First-principles data

At the r²SCAN level, BaSe₃ (001) [P4̄2₁m, #113] shows a surface energy γ of 0.38 J m⁻².